Computed values

Task: estimate the HSE result for the vacancy–indium complex (V_Ga–In_Ga) in β-gallium(III) oxide (C2/m, monoclinic) (minimum-energy configuration at every charge state) (remark: the supercell may bias an open shell's anisotropy; not checked against measurements).
Answer: lowest principal value of the elastic dipole tensor for q = -1, EF = E_VBM (positive = expansive) 0.2 eV, intermediate principal component of the defect elastic dipole in charge state -1, Fermi energy at the valence-band maximum, positive for a defect that expands the host 6.6 eV and largest elastic dipole eigenvalue at charge -1, Fermi energy at the valence-band maximum (positive if the lattice expands) 14.3 eV